Computed values

We ran r2SCAN on the (02-21) surface of rhombohedral AgAu [R-3m, rhombohedral] and found that its work function Φ is 4.6 eV.
When the (312) surface of tetragonal Hf2Co [I4/mcm, tetragonal] is calculated with r2SCAN, the work function Φ is 4.0 eV.
We ran r2SCAN on the (010) surface of monoclinic ScMo2O6 [P2_1/c, monoclinic] and found that its work function Φ is 5.5 eV.
We ran r2SCAN on the (100) surface of orthorhombic Fe3B [Pnma] and found that its work function Φ is 4.0 eV.
When the (10-12) surface of trigonal YHf2N3 [P-3m1, trigonal] is calculated with r2SCAN, the work function Φ is 1.8 eV.
When the (10-12) surface of hexagonal Sr3CrN3 [P6_3/m, hexagonal] (spin polarisation off) is calculated with r2SCAN, the work function Φ is 2.4 eV.
We ran r2SCAN on the (210) surface of ThMg2 [Fd-3m] and found that its work function Φ is 3.4 eV.
We ran r2SCAN on the (031) surface of orthorhombic V2IrB2 [Pnnm, orthorhombic] and found that its work function Φ is 4.9 eV.
We ran r2SCAN on the (11-20) surface of hexagonal HfZr5N6 [P6_3/mcm, hexagonal] and found that its work function Φ is 3.1 eV.
When the (014) surface of orthorhombic YTaN2 [Pnma, orthorhombic] is calculated with r2SCAN, the work function Φ is 3.5 eV.
When the (01-12) surface of rhombohedral Mg2Rh3Si [R-3m, rhombohedral] is calculated with r2SCAN, the work function Φ is 4.2 eV.
We ran r2SCAN on the (001) surface of tetragonal SmRh2Ge2 [I4/mmm, tetragonal] and found that its work function Φ is 2.5 eV.